Computed values

We ran DFT (PBEsol) on the band of the bend of CH bonded to two C and Ru (mixed with the bend of OH bonded to two Al; the 5th highest in wavenumber of 5 such; 5 modes per cell) at the reacting site after the step O-H* + Ru(EtCp)2 → O-Ru(EtCp)* + EtCpH on hydroxylated α-Al2O3(0001) (15.3 bridging OH/nm²) (1.4 nm² cell) (remark: not checked against measurements; the product may have lower forms) and found that its infrared intensity (per cell, field normal to the surface) is 76 km/mol.
When the band of the bend of OH bonded to Ga (2 modes per cell) at the reacting site before the step O-H* + O-SiH2(NHtBu)* → (O)2SiH2* + tBuNH2 (earlier: SiH2(NHtBu)2 binds at O-H and loses NHtBu as tBuNH2) on amorphous InGaZnO4 with 6.9 OH per nm² (1.2 nm² cell) is calculated with DFT (PBEsol) (remark: not checked against measurements; one small patch, and a learned potential made the glass; rough, from few k-points), the infrared intensity (per cell, summed over both in-plane directions) is 120 km/mol.
When the band of the Ge-O stretch of O bonded to Ge and Hf (mixed with the Hf-O stretch of O bonded to Ge and Hf; one mode per cell) at the reacting site after the step Ge-O-H* + HfCl4 → Ge-O-HfCl3* + HCl (earlier: GeCl4 binds at O-H and loses Cl as HCl, then H2O replaces the grafted group's Cl with OH, releasing HCl (three times)) on (101)-oriented alpha-cristobalite SiO2 with 4.9 Q3 Si-OH surface sites per nm² (1.6 nm² cell) is calculated with DFT (PBEsol) (remark: not checked against measurements; the product may have lower forms; rough, from few k-points), the infrared intensity (per cell, summed over both in-plane directions) is 360 km/mol.
We ran r²SCAN+rVV10 on the band of the scissor of NH2 bonded to Si (the higher in wavenumber of 2 such; one mode per cell) at the reacting site after the step N-H* + N-Hf(NH2)3* → (N)2Hf(NH2)2* + NH3 (earlier: HfCl4 binds at N-H and loses Cl as HCl, then NH3 replaces the grafted group's Cl with NH2, releasing HCl (three times)) on (0001) surface of β-Si3N4 bearing 6.0 NH2 and 6.0 NH per square nanometer (1.5 nm² cell) (remark: not checked against measurements; the product may have lower forms) and found that its infrared intensity (per cell, field normal to the surface) is 7.0 km/mol.
We ran DFT (PBEsol) on the band of the Hf-Cl stretch of Cl bonded to Hf (mixed with the antisymmetric Hf-O stretch of OH bonded to two Hf; the higher in wavenumber of 2 such; one mode per cell) at the reacting site after the step O-HfCl3* + H2O → O-HfCl2(OH)* + HCl (earlier: HfCl4 binds at O-H and loses Cl as HCl) on amorphous HfO2 with 6.7 OH per nm² (1.2 nm² cell) (remark: not checked against measurements; one small patch, and a learned potential made the glass; the product may have lower forms; less sure, as it couples to atoms that were held) and found that its infrared intensity (per cell, field normal to the surface) is 29 km/mol.
When the band of the C-H stretch of CH3 bonded to three Ru (the higher in wavenumber of 2 such; one mode per cell) at the reacting site after the step AlMe3 → AlMe2* + Me* on Ru(0001), with a quarter layer of O in hcp hollows (2×2) (1.0 nm² cell) is calculated with DFT (PBEsol) (remark: not checked against measurements; the product may have lower forms), the infrared intensity (per cell, field normal to the surface) is 0.0 km/mol.
When the band of the symmetric Mo-O stretch of O bonded to Mo (one mode per cell) at the reacting site after the step Si-H* + MoO2Cl2 → Si-MoO2Cl* + HCl on H-terminated Si(100)-(2×1) (one H per dimer atom) (1.2 nm² cell) is calculated with DFT (PBEsol) (remark: not checked against measurements; another conformer than in r2SCAN+rVV10; the product may have lower forms; rough, from few k-points), the infrared intensity (per cell, summed over both in-plane directions) is 140 km/mol.
We ran rev-vdW-DF2 on the band of the bend of OH bonded to Hf and two La (the 2nd highest in wavenumber of 3 such; one mode per cell) at the reacting site before the step O-H* + O-HfCl3* → (O)2HfCl2* + HCl (earlier: HfCl4 binds at O-H and loses Cl as HCl) on hydroxyl-terminated hexagonal La2O3(0001) with a surface OH density of 10.0 nm⁻² (1.2 nm² cell) (remark: not checked against measurements; one of several forms of this termination) and found that its infrared intensity (per cell, field normal to the surface) is 7.0 km/mol.